Computed values

r2SCAN+rVV10 gives Cs6AuH2Br3 in C2/m a mean Bader charge (Cs) of 0.80 e, a mean Bader charge (Au) of -0.78 e, a mean Bader charge (H) of -0.78 e and a mean Bader charge (Br) of -0.83 e. r2SCAN meta-GGA gives La5Au4In in P4/mmm a mean Bader charge (La) of 1.43 e, a mean Bader charge (Au) of -1.49 e and a mean Bader charge (In) of -1.18 e. r2SCAN meta-GGA gives Cs₅Pt₂At in I4/mcm a mean Bader charge (Cs) of 0.70 e, a mean Bader charge (Pt) of -1.33 e and a mean Bader charge (At) of -0.81 e. r2SCAN meta-GGA gives La₇Y in P-6m2 a mean Bader charge (La) of 0.00 e and a mean Bader charge (Y) of -0.01 e. r2SCAN meta-GGA gives BaIr₂Al₅ in Immm a mean Bader charge (Ba) of 1.23 e, a mean Bader charge (Ir) of -4.75 e and a mean Bader charge (Al) of 1.65 e. r2SCAN meta-GGA predicts that V₅Au in Cmmm has a mean Bader charge (V) of 0.34 e and a mean Bader charge (Au) of -1.69 e. r2SCAN+rVV10 gives C12H10Br2Se2 in P21 a mean Bader charge (C) of -0.07 e, a mean Bader charge (H) of 0.07 e, a mean Bader charge (Se) of 0.36 e and a mean Bader charge (Br) of -0.32 e. r2SCAN meta-GGA predicts that BaPtIn₂ in Cmcm has a mean Bader charge (Ba) of 1.24 e, a mean Bader charge (Pt) of -1.41 e and a mean Bader charge (In) of 0.08 e. r2SCAN meta-GGA predicts that ZrIn₂Al in P4/mmm has a mean Bader charge (Zr) of 1.07 e, a mean Bader charge (In) of -0.47 e and a mean Bader charge (Al) of -0.12 e. r2SCAN meta-GGA predicts that Hf₂Ru₅InB₂ in P4/mbm has a mean Bader charge (Hf) of 1.75 e, a mean Bader charge (Ru) of -0.64 e, a mean Bader charge (In) of 0.35 e and a mean Bader charge (B) of -0.32 e. r2SCAN meta-GGA predicts that Fr₃AgF₆ in C2/m has a mean Bader charge (Fr) of 0.94 e, a mean Bader charge (Ag) of 1.55 e and a mean Bader charge (F) of -0.73 e. r2SCAN meta-GGA predicts that YNb₂O₆ in C2/m has a mean Bader charge (Y) of 2.33 e, a mean Bader charge (Nb) of 2.66 e and a mean Bader charge (O) of -1.28 e. r2SCAN meta-GGA predicts that Fe₄NiPt₅ in P4/mmm has a mean Bader charge (Fe) of 0.78 e, a mean Bader charge (Ni) of 0.40 e and a mean Bader charge (Pt) of -0.70 e. r2SCAN meta-GGA predicts that ScHf₃Ti₂ in P-62m has a mean Bader charge (Sc) of 1.21 e, a mean Bader charge (Hf) of -0.48 e and a mean Bader charge (Ti) of 0.11 e. r2SCAN meta-GGA gives Ti₂PtCu in P2₁/m a mean Bader charge (Ti) of 1.30 e, a mean Bader charge (Pt) of -1.98 e and a mean Bader charge (Cu) of -0.62 e. r2SCAN meta-GGA gives La₆HgGe₂S₁₄ in P3 a mean Bader charge (La) of 1.96 e, a mean Bader charge (Hg) of 0.53 e, a mean Bader charge (Ge) of 1.44 e and a mean Bader charge (S) of -1.08 e.